First-principles data

According to RPBE, a Si-centred dangling bond with O₂Si back-bonds near the interface of SiO2 on Si(001), model #2 (0.9 Å into the amorphous SiO2 from interface 1, total charge 0, reaction: Si-H + HCl → Si-Cl + H2) (remark: one path at one site in one model; not checked against measurements) has an energy of the initial state with respect to a lone neutral passivated site and a free HCl molecule of 0.49 eV, an energy at the top of the reaction barrier, taking the isolated uncharged passivated site plus HCl in vacuum as zero of 1.93 eV, an energy of the final configuration relative to an isolated uncharged passivated centre and one HCl molecule in vacuum of 0.68 eV and a reaction energy for infinitely separated reactants and products of -0.36 eV.